Calculated properties

Formula, Case, Method, Remark, "Fermi contact term of the C-13 hyperfine interaction on the highest-spin-density atom, charge state -1 [MHz]"
interstitial oxygen near the 4H-SiC(11-20)/SiO2 interface, "0.4 Å into the amorphous SiO2 from interface 2, bonded to 1 C + 2 Si at charge 0, bonded to 2 Si at charge -2", HSE06, one site in one model; its rebonding leaves an atom further out short of a bond; its depth differs with its charge; this method missed its lab check, 95.6